Calculated properties

Crystal, Space group, Method, Result
TeSeO4, Cc, GW (G0W0 from r²SCAN), computed band gap 4.82 eV
Hf3CoGa3Ge2, P-62m, r²SCAN, field gradient Vzz (Ge) -7.17 ×10²¹ V/m²; field gradient's asymmetry (Ge) 0.00; quadrupole coupling size (Ge) 34.0 MHz; highest NQR line (Ge) 5.66 MHz
K2ZrCl4F2, "C2/m, #12", r²SCAN+rVV10 shifted to the HSE06 gap, refractive index at 589 nm (nearly perpendicular to the bc plane) 1.63; refractive index at 589 nm (at 8° from c) 1.74; refractive index at 589 nm (along b) 1.74
NH4B11O16(OH)2, "C2/c, #15", r²SCAN + spin-orbit coupling, valence spin splitting 0.00 meV; valence spin splitting coefficient α 0.00 eV Å; conduction spin splitting 0.00 meV; conduction spin splitting coefficient α 0.00 eV Å
Hf4Mn2In5, P2/m, r²SCAN, elastic constant (C44) 72.2 GPa; elastic constant (C55) 44.8 GPa; elastic constant (C66) 71.9 GPa; elastic constant (C15) -19.4 GPa; elastic constant (C25) -1.5 GPa; elastic constant (C35) 6.2 GPa
BaZn(SeO3)2, P21/c, r²SCAN, hole mass (at 15° from [101]) 3.0 m_e; hole mass (at 13° from [10−1]) 14 m_e; hole mass (along b) 17 m_e
intermetallic NaLi2Bi, "Fm-3m, #225", r²SCAN, mean Bader charge (Na) 0.79 e; mean Bader charge (Li) 0.86 e; mean Bader charge (Bi) -2.51 e
YBiOS2, "P4/nmm, #129", HSE06, computed band gap 1.10 eV